Relaxed structures from a DFT study of a free-standing (101) film of 8 cation layers cut from polar orthorhombic (Pca21) Hf0.5Zr0.5O2; polar axis c, Hf and Zr in alternate planes, with 1 HF taken up on each face per 37 Å² cell

They can include metastable forms, forms that only their symmetry keeps from distorting, and reference structures, such as a clean host or a free molecule. Many lattices were held, and may come from another functional. Learned potentials proposed many of the starting structures, and made any amorphous part.

A film (2 F, 2 H, 8 Hf, 32 O and 8 Zr atoms), relaxed in r2SCAN+rVV10:
52
Lattice="5.0387 0 0 0 7.3042 0 0 0 30.3" pbc="T T F"
F 0.435 0.654 7.017
H 4.519 2.45 7.51
O 4.581 3.06 8.257
O 2.445 5.729 8.509
Hf 1.33 0.175 8.685
O 2.181 2.131 8.691
Zr 1.199 4.125 8.914
O 0.041 5.885 9.028
O 0.21 0.978 10.192
Zr 3.628 2.173 10.172
O 2.638 0.193 10.402
O 2.513 4.011 10.444
Hf 3.676 5.71 10.446
O 5.026 3.879 10.7
O 4.735 6.426 12.033
Zr 1.31 0.348 12.139
O 2.704 2.115 12.062
O 2.337 5.647 12.266
Hf 1.38 3.75 12.353
O 0.256 2.039 12.81
O 2.36 0.288 13.906
O 0.274 4.557 13.865
Zr 3.699 5.773 13.934
O 2.665 3.714 14.058
Hf 3.707 1.879 14.155
O 4.799 0.119 14.628
O 4.743 2.675 15.724
O 2.662 5.698 15.706
Zr 1.33 3.87 15.78
O 2.373 1.826 15.892
Hf 1.331 0.007 16.002
O 0.252 5.531 16.496
O 2.41 3.797 17.496
O 0.296 0.795 17.581
Zr 3.687 1.997 17.628
O 2.674 7.239 17.713
Hf 3.697 5.394 17.796
O 4.777 3.635 18.386
Zr 1.361 0.069 19.445
O 2.598 1.885 19.37
O 4.662 6.227 19.422
O 2.274 5.362 19.49
Hf 1.284 3.516 19.828
O 0.229 1.691 20.303
Zr 3.682 5.432 21.142
O 2.399 0.03 21.216
O 2.785 3.516 21.32
O 0.264 4.376 21.264
Hf 3.661 1.633 21.487
O 4.599 7.005 22.205
H 0.452 6.978 22.568
F 4.082 2.128 23.283

A film (2 F, 2 H, 8 Hf, 32 O and 8 Zr atoms), relaxed in r2SCAN+rVV10:
52
Lattice="5.0387 0 0 0 7.3042 0 0 0 31.5" pbc="T T F"
H 0.641 1.091 6.996
O 0.701 0.443 7.693
F 4.576 3.076 9.151
O 2.46 5.677 9.392
Hf 1.34 0.142 9.499
O 2.175 2.157 9.564
Zr 1.211 4.097 9.791
O 0.047 5.862 9.882
O 0.196 0.982 11.001
Zr 3.614 2.155 11.052
O 2.631 0.182 11.25
O 2.507 4.006 11.325
Hf 3.677 5.697 11.294
O 5.021 3.866 11.574
O 2.691 2.11 12.916
O 4.724 6.421 12.885
Zr 1.301 0.335 12.976
O 2.32 5.638 13.136
Hf 1.362 3.742 13.227
O 0.235 2.016 13.641
O 2.357 0.306 14.742
O 0.242 4.522 14.738
Zr 3.679 5.765 14.793
O 2.644 3.69 14.945
Hf 3.708 1.87 15.003
O 4.804 0.091 15.465
O 2.623 5.743 16.538
O 4.801 2.571 16.572
Zr 1.318 3.877 16.676
Hf 1.313 0.012 16.836
O 2.4 1.79 16.782
O 0.23 5.525 17.349
O 2.552 3.839 18.264
O 0.286 0.684 18.464
Zr 3.713 1.975 18.459
O 2.722 7.239 18.637
Hf 3.762 5.416 18.734
O 4.901 3.582 19.092
O 2.572 2.05 20.217
Zr 1.393 0.059 20.319
O 2.255 5.289 20.362
O 4.769 6.02 20.469
Hf 1.16 3.519 20.672
O 0.194 1.544 21.059
O 2.659 0.086 21.937
O 4.785 3.819 22.029
Zr 3.499 5.383 22.145
Hf 3.634 1.998 22.243
O 2.359 3.64 22.399
F 4.112 5.977 23.882
O 4.167 1.496 24.003
H 4.21 0.677 24.504

A film (2 F, 2 H, 8 Hf, 32 O and 8 Zr atoms), relaxed in r2SCAN+rVV10:
52
Lattice="5.0387 0 0 0 7.3042 0 0 0 30.2" pbc="T T F"
F 0.894 0.9 6.991
H 4.628 2.481 7.709
O 4.634 3.143 8.414
O 2.593 5.861 8.516
Hf 1.351 0.216 8.757
O 0.16 5.816 8.772
Zr 1.393 4.2 8.982
O 2.143 2.189 9.153
O 4.646 0.682 9.773
Hf 3.862 5.991 10.267
Zr 3.837 2.408 10.399
O 0.102 4.097 10.672
O 2.618 4.323 10.661
O 2.182 7.199 10.683
O 2.604 2.164 12.107
O 4.6 6.52 12.114
O 0.082 1.995 12.255
Hf 1.338 3.841 12.403
Zr 1.347 0.316 12.494
O 2.033 5.656 13.007
O 4.57 4.144 13.449
Hf 3.859 2.179 13.934
Zr 3.873 5.957 14.076
O 2.597 0.515 14.216
O 2.055 3.266 14.299
O 0.071 0.381 14.35
O 4.545 2.751 15.758
O 2.611 5.648 15.761
O 0.083 5.511 15.888
Hf 1.342 0.029 16.012
Zr 1.349 3.842 16.132
O 2.002 1.855 16.619
O 4.559 0.321 17.088
Zr 3.853 2.161 17.642
Hf 3.859 5.707 17.634
O 2.602 4.012 17.844
O 2.049 6.789 17.934
O 0.062 3.902 17.983
O 0.025 1.701 19.385
O 2.55 1.821 19.36
O 4.508 6.159 19.537
Hf 1.31 3.487 19.645
Zr 1.322 7.291 19.8
O 1.897 5.353 20.135
Hf 3.785 1.858 21.033
O 4.873 3.723 20.993
O 2.761 0.099 21.29
Zr 3.547 5.281 21.315
O 2.492 3.332 21.454
O 0.268 0.61 21.747
H 0.907 0.604 22.463
F 3.752 5.521 23.209

A film (2 F, 2 H, 8 Hf, 32 O and 8 Zr atoms), relaxed in r2SCAN+rVV10:
52
Lattice="5.0387 0 0 0 7.3042 0 0 0 30.3" pbc="T T F"
F 0.486 0.589 6.981
H 4.526 2.4 7.483
O 4.603 2.997 8.238
O 2.469 5.674 8.484
Hf 1.352 0.114 8.662
O 2.204 2.07 8.678
Zr 1.225 4.065 8.888
O 0.062 5.819 8.994
O 0.22 0.902 10.165
Zr 3.653 2.117 10.155
O 2.654 0.131 10.392
O 2.537 3.964 10.42
Hf 3.703 5.654 10.418
O 0.015 3.815 10.673
O 2.719 2.076 12.037
O 4.772 6.339 12.005
Zr 1.326 0.287 12.119
Hf 1.398 3.699 12.338
O 2.363 5.583 12.262
O 0.266 1.975 12.755
O 2.409 0.259 13.864
O 0.276 4.462 13.861
Zr 3.722 5.713 13.917
Hf 3.743 1.832 14.115
O 2.676 3.647 14.069
O 4.861 0.046 14.557
O 4.84 2.515 15.688
O 2.659 5.701 15.661
Zr 1.349 3.832 15.797
O 2.437 1.746 15.899
Hf 1.349 7.275 15.954
O 0.258 5.484 16.453
O 2.588 3.795 17.383
O 0.322 0.637 17.583
Zr 3.752 1.932 17.57
Hf 3.795 5.374 17.847
O 2.759 7.2 17.758
O 4.948 3.534 18.194
O 2.612 2.02 19.334
Zr 1.425 0.008 19.439
O 2.302 5.256 19.484
O 4.817 5.966 19.567
Hf 1.204 3.498 19.785
O 0.228 1.49 20.184
O 2.688 0.069 21.058
O 4.808 3.748 21.121
Hf 3.651 1.961 21.319
Zr 3.573 5.365 21.276
O 2.393 3.575 21.519
O 4.45 6.086 22.835
F 4.135 1.515 23.127
H 4.442 6.922 23.319
